Calculated properties

Ta2LiKO6 in C2, monoclinic, +2% equibiaxial strain in (010); PBE0@PBE; computed smallest direct gap 6.928 eV
Zn2MgCd3O6 in P31m, trigonal; LDA; volume 13.5 Å³ per atom
B2 AlCo; EAM (force field) (remark: without LO-TO splitting); highest zone-center phonon frequency 373 cm⁻¹
AlGaAsSb in P3m1, trigonal, +2.4% uniaxial strain parallel to [1-100]; PET-MAD-S 1.6 (machine-learned potential) (remark: without LO-TO splitting); highest zone-center phonon frequency 352 cm⁻¹
SnSi3 in C2, monoclinic; GGA-PBE; density 3.939 g/cm³; mean distance to the nearest neighbour 2.430 Å; lattice constant a 9.737 Å; lattice constant b 7.021 Å; lattice constant c 6.940 Å; β of the conventional cell 133.8 °
Ti2CN in Imm2, orthorhombic; PET-OMat-S (machine-learned potential); volume 10.3 Å³ per atom
IrMo in P-3m1, trigonal; GGA-PBE (remark: doubtful: it includes the strain energy of another functional's geometry); formation energy -0.05 eV per atom
hexagonal Gd2O3, +2% equibiaxial strain in (0001); WC+U; net magnetic moment 2.80 μB per atom
CrVB7C in Pm, monoclinic; r²SCAN (remark: doubtful: it includes the strain energy of another functional's geometry); formation energy -0.18 eV per atom
LiC6 in P6/mmm, -3% biaxial strain in the (0001) plane; GGA-PBEsol (remark: doubtful); strain normal to the (0001) plane 0.279 %
Cu2As2O7 in C2, monoclinic; GGA-PBE (remark: not the ground state); shortest distance from As to its first shell of neighbours 1.682 Å; longest distance from As to its first shell of neighbours 1.766 Å
NbWC in R3m, rhombohedral, constrained to the WMoC lattice; LDA; density of states within about 0.2 eV of the Fermi level 0.579 states/eV per atom; mean Fermi velocity 5.471 10⁵ m/s